Simulation summary

organosilicate glass (SiCOH) with 25% of the bridging O atoms replaced by CH2 (Si32C16O48H32 supercell), reaction Si-O + NH3 → Si-NH2 + H-O of one molecule with one Si-O bond, at one 1.62 Å bond picked for a low product, with the attacked Si bonded to 4 O, and the leaving O to 2 Si at an angle of 131° to the bond, at the transition state | r2SCAN+rVV10 (remark: the glass is a bond-switching model) | imaginary wavenumber ν̃‡ with the spectator glass atoms fixed 399 cm-1 | d(Si–O) between the attacked and leaving atoms 1.84 Å | Si(attacked)–N(molecule) distance 1.83 Å | distance of the transferred hydrogen atom from the molecule's nitrogen atom 1.74 Å | distance of the transferred hydrogen atom from the leaving oxygen atom 1.04 Å
glassy Si4O5N2, reaction Si-O + NH3 → Si-NH2 + H-O of one molecule with one Si-O bond, at one 1.67 Å bond picked for a low transition state and for a low product, with the attacked Si bonded to 3 O and 1 N, and the leaving O to 2 Si at an angle of 91° to the bond, at the transition state | r2SCAN+rVV10 (remark: a learned potential made the glass; the highest of 2 saddles) | imaginary wavenumber ν̃‡ with the spectator glass atoms fixed 777 cm-1 | d(Si–O) between the attacked and leaving atoms 2.93 Å | Si(attacked)–N(molecule) distance 1.79 Å | distance of the transferred hydrogen atom from the molecule's nitrogen atom 1.25 Å | distance of the transferred hydrogen atom from the leaving oxygen atom 1.29 Å
organosilicate glass (SiCOH) with one methyl group to each Si (modelled as Si22C22O33H66), reaction Si-O + H2 → Si-H + H-O of one molecule with one Si-O bond, at one 1.63 Å bond picked for a low transition state, with the attacked Si bonded to 3 O and 1 C, and the leaving O to 2 Si at an angle of 132° to the bond, at the transition state | r2SCAN+rVV10 (remark: the glass is a bond-switching model) | imaginary wavenumber ν̃‡ with the spectator glass atoms fixed 863 cm-1 | d(Si–O) between the attacked and leaving atoms 1.81 Å | Si···H separation of the attacked centre and the guest molecule's attacking atom 1.74 Å | H(attacking)–H(transferred) distance 1.25 Å | distance of the transferred hydrogen atom from the leaving oxygen atom 1.07 Å
a-SiN:H with 20 at.% H (Si44N62H26 model), reaction Si-H + HBr → Si-Br + H2 of one molecule with one Si-H bond, at one 1.48 Å bond picked for a low product, with the attacked Si bonded to 1 H and 3 N, and the leaving H to 1 Si, at the transition state | r2SCAN+rVV10 (remark: the glass is a bond-switching model) | imaginary wavenumber ν̃‡ with the spectator glass atoms fixed 525 cm-1 | d(Si–H) between the attacked and leaving atoms 1.78 Å | Si(attacked)–Br(molecule) distance 3.00 Å | distance of the transferred hydrogen atom from the molecule's bromine atom 1.91 Å | H···H separation (leaving atom to transferred atom) 0.86 Å
P-doped silica glass (PSG, atomic P/Si = 1/8, Si32P4O74 supercell), reaction Si-O + HBr → Si-Br + H-O of one molecule with one Si-O bond, transition structure for scission of a representative 1.61 Å bond in a 158° Si–O–Si bridge, target Si bound to 4 O, departing O to 2 Si | r2SCAN+rVV10 (remark: the glass is a bond-switching model) | imaginary wavenumber ν̃‡ with the spectator glass atoms fixed 47 cm-1 | d(Si–O) between the attacked and leaving atoms 1.93 Å | Si(attacked)–Br(molecule) distance 2.51 Å | distance of the transferred hydrogen atom from the molecule's bromine atom 2.10 Å | distance of the transferred hydrogen atom from the leaving oxygen atom 1.01 Å
glassy TiO2, reaction Ti-O + H2 → Ti-H + H-O of one molecule with one Ti-O bond, at one 2.22 Å bond picked as typical, with the attacked Ti bonded to 6 O, and the leaving O to 4 Ti at angles of 101°, 109° and 141° to the bond, at the transition state | r2SCAN+rVV10 (remark: a learned potential made the glass; other bonds change too; reducing the cations instead may be far more favourable) | imaginary wavenumber ν̃‡ with the spectator glass atoms fixed 190 cm-1 | d(Ti–O) between the attacked and leaving atoms 2.99 Å | Ti···H separation of the attacked centre and the guest molecule's attacking atom 1.92 Å | H(attacking)–H(transferred) distance 0.95 Å | distance of the transferred hydrogen atom from the leaving oxygen atom 1.23 Å
borosilicate glass with an atomic ratio B:Si = 4:15 (modeled as Si30B8O72), reaction Si-O + HF → Si-F + H-O of one molecule with one Si-O bond, transition structure for scission of a representative 1.63 Å bond in a 124° Si–O–Si bridge, target Si bound to 4 O, departing O to 2 Si | r2SCAN+rVV10 (remark: the glass is a bond-switching model; the highest of 2 saddles) | imaginary wavenumber ν̃‡ with the spectator glass atoms fixed 451 cm-1 | d(Si–O) between the attacked and leaving atoms 1.78 Å | Si(attacked)–F(molecule) distance 1.91 Å | distance of the transferred hydrogen atom from the molecule's fluorine atom 1.31 Å | distance of the transferred hydrogen atom from the leaving oxygen atom 1.10 Å
amorphous Si40O40N18C10H14 cell representing SiOCN with 11 at.% H, reaction Si-C + H2 → Si-H + H-C of one molecule with one Si-C bond, at one 1.84 Å bond picked as typical, with the attacked Si bonded to 1 O, 2 N and 1 C, and the leaving C to 2 H and 2 Si at angles of 106°, 113° and 114° to the bond, at the transition state | r2SCAN+rVV10 (remark: the glass is a bond-switching model; other bonds change too) | imaginary wavenumber ν̃‡ with the spectator glass atoms fixed 696 cm-1 | d(Si–C) between the attacked and leaving atoms 2.19 Å | Si···H separation of the attacked centre and the guest molecule's attacking atom 1.61 Å | H(attacking)–H(transferred) distance 1.27 Å | distance of the transferred hydrogen atom from the leaving carbon atom 1.19 Å
hydrogenated amorphous silicon carbonitride (SiCN:H) with 39% H (modelled as Si36N22C28H54), reaction Si-N + NH3 → Si-NH2 + H-N of one molecule with one Si-N bond, at one 1.79 Å bond picked for a low product, with the attacked Si bonded to 4 N, and the leaving N to 3 Si at angles of 112° and 127° to the bond, at the transition state | r2SCAN+rVV10 (remark: the glass is a bond-switching model) | imaginary wavenumber ν̃‡ with the spectator glass atoms fixed 1420 cm-1 | d(Si–N) between the attacked and leaving atoms 1.98 Å | Si(attacked)–N(molecule) distance 1.83 Å | distance of the transferred hydrogen atom from the molecule's nitrogen atom 1.40 Å | distance of the transferred hydrogen atom from the leaving nitrogen atom 1.27 Å
porous organosilicate glass (SiCOH) with two methyl groups to three Si (modelled as Si27C18O45H54), reaction Si-O + NH3 → Si-NH2 + H-O of one molecule with one Si-O bond, at one 1.64 Å bond picked for a low transition state, with the attacked Si bonded to 3 O and 1 C, and the leaving O to 2 Si at an angle of 131° to the bond, at the transition state | r2SCAN+rVV10 (remark: the glass is a bond-switching model) | imaginary wavenumber ν̃‡ with the spectator glass atoms fixed 92 cm-1 | d(Si–O) between the attacked and leaving atoms 2.49 Å | Si(attacked)–N(molecule) distance 1.87 Å | distance of the transferred hydrogen atom from the molecule's nitrogen atom 1.05 Å | distance of the transferred hydrogen atom from the leaving oxygen atom 1.72 Å
hydrogenated amorphous silicon carbonitride (SiCN:H) with 21% H (modelled as Si46N32C26H28), reaction Si-H + H2O → Si-OH + H2 of one molecule with one Si-H bond, at one 1.49 Å bond picked for a low transition state and for a low product, with the attacked Si bonded to 1 H and 3 N, and the leaving H to 1 Si, at the transition state | r2SCAN+rVV10 (remark: the glass is a bond-switching model) | imaginary wavenumber ν̃‡ with the spectator glass atoms fixed 1016 cm-1 | d(Si–H) between the attacked and leaving atoms 1.70 Å | Si(attacked)–O(molecule) distance 1.87 Å | distance of the transferred hydrogen atom from the molecule's oxygen atom 1.12 Å | H···H separation (leaving atom to transferred atom) 1.16 Å
amorphous SiO2 network averaging 1/6 OH group per Si atom (model stoichiometry Si36O75H6), reaction Si-O + H2 → Si-H + H-O of one molecule with one Si-O bond, transition structure for scission of a representative 1.61 Å bond in a 157° Si–O–Si bridge, target Si bound to 4 O, departing O to 2 Si | r2SCAN+rVV10 (remark: the glass is a bond-switching model) | imaginary wavenumber ν̃‡ with the spectator glass atoms fixed 829 cm-1 | d(Si–O) between the attacked and leaving atoms 1.89 Å | Si···H separation of the attacked centre and the guest molecule's attacking atom 1.62 Å | H(attacking)–H(transferred) distance 1.15 Å | distance of the transferred hydrogen atom from the leaving oxygen atom 1.11 Å
borophosphosilicate glass with three B and two P to 14 Si (modelled as Si28B6P4O75), reaction Si-O + HF → Si-F + H-O of one molecule with one Si-O bond, at one 1.62 Å bond picked as typical, with the attacked Si bonded to 4 O, and the leaving O to 2 Si at an angle of 143° to the bond, at the transition state | r2SCAN+rVV10 (remark: the glass is a bond-switching model; the highest of 2 saddles) | imaginary wavenumber ν̃‡ with the spectator glass atoms fixed 238 cm-1 | d(Si–O) between the attacked and leaving atoms 1.79 Å | Si(attacked)–F(molecule) distance 1.88 Å | distance of the transferred hydrogen atom from the molecule's fluorine atom 1.33 Å | distance of the transferred hydrogen atom from the leaving oxygen atom 1.08 Å
glassy Al2O3, reaction Al-O + H2S → Al-SH + H-O of one molecule with one Al-O bond, in the activated complex formed at one typical 1.75 Å bond, where the attacked Al has 4 O ligands and the departing O binds 3 Al at 123° and 132° to that bond | r2SCAN+rVV10 (remark: a learned potential made the glass; other bonds change too; the attacked bond doesn't fully break) | imaginary wavenumber ν̃‡ with the spectator glass atoms fixed 409 cm-1 | d(Al–O) between the attacked and leaving atoms 1.79 Å | Al(attacked)–S(molecule) distance 3.01 Å | distance of the transferred hydrogen atom from the molecule's sulfur atom 2.14 Å | distance of the transferred hydrogen atom from the leaving oxygen atom 1.04 Å
fluorosilicate glass (SiOF) with 7% F (modelled as Si36F8O68), reaction Si-F + HBr → Si-Br + HF of one molecule with one Si-F bond, at one 1.59 Å bond picked for a low transition state, with the attacked Si bonded to 1 F and 3 O, and the leaving F to 1 Si, at the transition state | r2SCAN+rVV10 (remark: the glass is a bond-switching model) | imaginary wavenumber ν̃‡ with the spectator glass atoms fixed 191 cm-1 | d(Si–F) between the attacked and leaving atoms 1.88 Å | Si(attacked)–Br(molecule) distance 2.62 Å | distance of the transferred hydrogen atom from the molecule's bromine atom 1.78 Å | distance of the transferred hydrogen atom from the leaving fluorine atom 1.08 Å
glassy MgSiO3, reaction Si-O + NH3 → Si-NH2 + H-O of one molecule with one Si-O bond, at one 1.62 Å bond picked as typical, with the attacked Si bonded to 4 O, and the leaving O to 1 Si and 3 Mg at angles of 80°, 128° and 139° to the bond, at the transition state | r2SCAN+rVV10 (remark: a learned potential made the glass; other bonds change too; the highest of 3 saddles) | imaginary wavenumber ν̃‡ with the spectator glass atoms fixed 140 cm-1 | d(Si–O) between the attacked and leaving atoms 1.72 Å | Si(attacked)–N(molecule) distance 2.40 Å | distance of the transferred hydrogen atom from the molecule's nitrogen atom 2.38 Å | distance of the transferred hydrogen atom from the leaving oxygen atom 1.03 Å
amorphous SiC:H dielectric whose H atomic fraction is 42% (represented by Si40C44H60), reaction Si-Si + HF → Si-F + H-Si of one molecule with one Si-Si bond, at one 2.48 Å bond picked as typical, with the attacked Si bonded to 3 C and 1 Si, and the leaving Si to 3 C and 1 Si at angles of 99°, 107° and 110° to the bond, at the transition state | r2SCAN+rVV10 (remark: the glass is a bond-switching model; other bonds change too; the highest of 2 saddles) | imaginary wavenumber ν̃‡ with the spectator glass atoms fixed 207 cm-1 | attacked silicon to leaving silicon distance 2.79 Å | Si(attacked)–F(molecule) distance 2.85 Å | distance of the transferred hydrogen atom from the molecule's fluorine atom 1.10 Å | distance of the transferred hydrogen atom from the leaving silicon atom 1.88 Å
glassy ZrO2, reaction Zr-O + H2 → Zr-H + H-O of one molecule with one Zr-O bond, in the activated complex formed at one typical 2.12 Å bond, where the attacked Zr has 7 O ligands and the departing O binds 3 Zr at 107° and 108° to that bond | r2SCAN+rVV10 (remark: a learned potential made the glass; other bonds change too; the attacked bond doesn't fully break) | imaginary wavenumber ν̃‡ with the spectator glass atoms fixed 211 cm-1 | d(Zr–O) between the attacked and leaving atoms 2.32 Å | Zr···H separation of the attacked centre and the guest molecule's attacking atom 2.20 Å | H(attacking)–H(transferred) distance 1.18 Å | distance of the transferred hydrogen atom from the leaving oxygen atom 1.09 Å
glassy CaMgSi2O6, reaction Si-O + H2O → Si-OH + H-O of one molecule with one Si-O bond, at one 1.68 Å bond picked as typical, with the attacked Si bonded to 4 O, and the leaving O to 2 Si and 1 Ca at angles of 89° and 124° to the bond, at the transition state | r2SCAN+rVV10 (remark: a learned potential made the glass; other bonds change too) | imaginary wavenumber ν̃‡ with the spectator glass atoms fixed 525 cm-1 | d(Si–O) between the attacked and leaving atoms 1.90 Å | Si(attacked)–O(molecule) distance 1.94 Å | distance of the transferred hydrogen atom from the molecule's oxygen atom 1.32 Å | distance of the transferred hydrogen atom from the leaving oxygen atom 1.13 Å
low-density amorphous SiO2, reaction Si-O + H2O → Si-OH + H-O of one molecule with one Si-O bond, at one 1.63 Å bond picked for a low transition state and for a low product, with the attacked Si bonded to 4 O, and the leaving O to 2 Si at an angle of 160° to the bond, at the transition state | r2SCAN+rVV10 (remark: the glass is a bond-switching model) | imaginary wavenumber ν̃‡ with the spectator glass atoms fixed 582 cm-1 | d(Si–O) between the attacked and leaving atoms 2.05 Å | Si(attacked)–O(molecule) distance 1.76 Å | distance of the transferred hydrogen atom from the molecule's oxygen atom 1.17 Å | distance of the transferred hydrogen atom from the leaving oxygen atom 1.23 Å
amorphous Si2N2O, reaction Si-O + NH3 → Si-NH2 + H-O of one molecule with one Si-O bond, at one 1.61 Å bond picked as typical, with the attacked Si bonded to 3 O and 1 N, and the leaving O to 2 Si at an angle of 122° to the bond, at the transition state | r2SCAN+rVV10 (remark: a learned potential made the glass; the attacked bond doesn't fully break) | imaginary wavenumber ν̃‡ with the spectator glass atoms fixed 485 cm-1 | d(Si–O) between the attacked and leaving atoms 1.75 Å | Si(attacked)–N(molecule) distance 1.92 Å | distance of the transferred hydrogen atom from the molecule's nitrogen atom 1.63 Å | distance of the transferred hydrogen atom from the leaving oxygen atom 1.05 Å
amorphous GeO2, reaction Ge-O + HF → Ge-F + H-O of one molecule with one Ge-O bond, at one 1.76 Å bond picked for a low transition state, with the attacked Ge bonded to 4 O, and the leaving O to 2 Ge at an angle of 110° to the bond, at the transition state | r2SCAN+rVV10 (remark: a learned potential made the glass; the attacked bond doesn't fully break) | imaginary wavenumber ν̃‡ with the spectator glass atoms fixed 617 cm-1 | d(Ge–O) between the attacked and leaving atoms 1.86 Å | Ge(attacked)–F(molecule) distance 2.03 Å | distance of the transferred hydrogen atom from the molecule's fluorine atom 1.18 Å | distance of the transferred hydrogen atom from the leaving oxygen atom 1.21 Å
glassy As2Se3, reaction As-As + H2O → As-OH + H-As of one molecule with one As-As bond, at one 2.55 Å bond picked as typical, with the attacked As bonded to 2 Se and 1 As, and the leaving As to 2 Se and 1 As at angles of 101° and 103° to the bond, at the transition state | r2SCAN+rVV10 (remark: a learned potential made the glass; the attacked bond doesn't fully break) | imaginary wavenumber ν̃‡ with the spectator glass atoms fixed 1029 cm-1 | attacked arsenic to leaving arsenic distance 2.51 Å | As(attacked)–O(molecule) distance 2.07 Å | distance of the transferred hydrogen atom from the molecule's oxygen atom 1.60 Å | distance of the transferred hydrogen atom from the leaving arsenic atom 1.60 Å
glassy Ta2O5, reaction Ta-O + NH3 → Ta-NH2 + H-O of one molecule with one Ta-O bond, at the top of the barrier, for one 2.04 Å bond picked for a low TS, first shell of attacked Ta: 6 O, of leaving O: 2 Ta, angle at that O: 110° | r2SCAN+rVV10 (remark: a learned potential made the glass; other bonds change too; the attacked bond doesn't fully break) | imaginary wavenumber ν̃‡ with the spectator glass atoms fixed 65 cm-1 | d(Ta–O) between the attacked and leaving atoms 2.17 Å | Ta(attacked)–N(molecule) distance 3.08 Å | distance of the transferred hydrogen atom from the molecule's nitrogen atom 2.03 Å | distance of the transferred hydrogen atom from the leaving oxygen atom 0.98 Å
a-SiO_x with x = 1.5 (simulation cell: Si44O66), reaction Si-O + H2O → Si-OH + H-O of one molecule with one Si-O bond, transition structure for scission of a representative 1.6 Å bond in a 156° Si–O–Si bridge, target Si bound to 4 O, departing O to 2 Si | r2SCAN+rVV10 (remark: the glass is a bond-switching model; the attacked bond doesn't fully break; a higher saddle may lie on the way) | imaginary wavenumber ν̃‡ with the spectator glass atoms fixed 603 cm-1 | d(Si–O) between the attacked and leaving atoms 1.80 Å | Si(attacked)–O(molecule) distance 1.79 Å | distance of the transferred hydrogen atom from the molecule's oxygen atom 1.40 Å | distance of the transferred hydrogen atom from the leaving oxygen atom 1.10 Å
Si52N56H16 model of Si-rich a-SiN:H with 13% hydrogen content, reaction Si-N + NH3 → Si-NH2 + H-N of one molecule with one Si-N bond, at one 1.83 Å bond picked for a low product, with the attacked Si bonded to 3 N and 1 Si, and the leaving N to 3 Si at angles of 114° and 125° to the bond, at the transition state | r2SCAN+rVV10 (remark: the glass is a bond-switching model) | imaginary wavenumber ν̃‡ with the spectator glass atoms fixed 488 cm-1 | d(Si–N) between the attacked and leaving atoms 3.08 Å | Si(attacked)–N(molecule) distance 1.77 Å | distance of the transferred hydrogen atom from the molecule's nitrogen atom 1.16 Å | distance of the transferred hydrogen atom from the leaving nitrogen atom 1.52 Å
glassy Nb2O5, reaction Nb-O + H2O → Nb-OH + H-O of one molecule with one Nb-O bond, at one 1.86 Å bond picked for a low transition state and for a low product, with the attacked Nb bonded to 5 O, and the leaving O to 2 Nb at an angle of 110° to the bond, at the transition state | r2SCAN+rVV10 (remark: a learned potential made the glass; other bonds change too; the attacked bond doesn't fully break) | imaginary wavenumber ν̃‡ with the spectator glass atoms fixed 988 cm-1 | d(Nb–O) between the attacked and leaving atoms 2.06 Å | Nb(attacked)–O(molecule) distance 2.24 Å | distance of the transferred hydrogen atom from the molecule's oxygen atom 1.19 Å | distance of the transferred hydrogen atom from the leaving oxygen atom 1.27 Å
glassy Ta3N5, reaction Ta-N + H2O → Ta-OH + H-N of one molecule with one Ta-N bond, saddle-point configuration, one Ta–N bond (2.06 Å) picked for low saddle-point energy, attacked Ta bound to 6 N, leaving N shared by 3 Ta, angles of 103° and 119° with this bond | r2SCAN+rVV10 (remark: a learned potential made the glass; other bonds change too; the attacked bond doesn't fully break) | imaginary wavenumber ν̃‡ with the spectator glass atoms fixed 594 cm-1 | d(Ta–N) between the attacked and leaving atoms 2.28 Å | Ta(attacked)–O(molecule) distance 2.45 Å | distance of the transferred hydrogen atom from the molecule's oxygen atom 1.15 Å | distance of the transferred hydrogen atom from the leaving nitrogen atom 1.36 Å
glassy HfSiO4, reaction Hf-O + NH3 → Hf-NH2 + H-O of one molecule with one Hf-O bond, in the activated complex formed at one typical 2.16 Å bond, where the attacked Hf has 7 O ligands and the departing O binds 3 Hf at 90° and 147° to that bond | r2SCAN+rVV10 (remark: a learned potential made the glass; other bonds change too; the attacked bond doesn't fully break) | imaginary wavenumber ν̃‡ with the spectator glass atoms fixed 339 cm-1 | d(Hf–O) between the attacked and leaving atoms 2.50 Å | Hf(attacked)–N(molecule) distance 2.32 Å | distance of the transferred hydrogen atom from the molecule's nitrogen atom 1.69 Å | distance of the transferred hydrogen atom from the leaving oxygen atom 1.01 Å
glassy La2Si2O7, reaction Si-O + H2O → Si-OH + H-O of one molecule with one Si-O bond, at one 1.62 Å bond picked for a low product, with the attacked Si bonded to 4 O, and the leaving O to 1 Si and 2 La at angles of 100° and 145° to the bond, at the transition state | r2SCAN+rVV10 (remark: a learned potential made the glass; other bonds change too; a higher saddle may lie on the way) | imaginary wavenumber ν̃‡ with the spectator glass atoms fixed 137 cm-1 | d(Si–O) between the attacked and leaving atoms 1.73 Å | Si(attacked)–O(molecule) distance 2.35 Å | distance of the transferred hydrogen atom from the molecule's oxygen atom 1.93 Å | distance of the transferred hydrogen atom from the leaving oxygen atom 0.98 Å
amorphous silicon oxycarbide with 9% C and no H (modelled as Si42C10O64), reaction Si-O + H2O → Si-OH + H-O of one molecule with one Si-O bond, at one 1.61 Å bond picked as typical, with the attacked Si bonded to 4 O, and the leaving O to 2 Si at an angle of 129° to the bond, at the transition state | r2SCAN+rVV10 (remark: the glass is a bond-switching model; the attacked bond doesn't fully break) | imaginary wavenumber ν̃‡ with the spectator glass atoms fixed 785 cm-1 | d(Si–O) between the attacked and leaving atoms 1.87 Å | Si(attacked)–O(molecule) distance 1.80 Å | distance of the transferred hydrogen atom from the molecule's oxygen atom 1.23 Å | distance of the transferred hydrogen atom from the leaving oxygen atom 1.18 Å
amorphous Si28B24N54C8H10 cell representing SiBCN with 8 at.% H, reaction B-N + NH3 → B-NH2 + H-N of one molecule with one B-N bond, at one 1.58 Å bond picked as typical, with the attacked B bonded to 3 N, and the leaving N to 3 B and 1 Si at angles of 103°, 106° and 136° to the bond, at the transition state | r2SCAN+rVV10 (remark: the glass is a bond-switching model) | imaginary wavenumber ν̃‡ with the spectator glass atoms fixed 706 cm-1 | d(B–N) between the attacked and leaving atoms 2.74 Å | B(attacked)–N(molecule) distance 1.50 Å | distance of the transferred hydrogen atom from the molecule's nitrogen atom 1.18 Å | distance of the transferred hydrogen atom from the leaving nitrogen atom 1.33 Å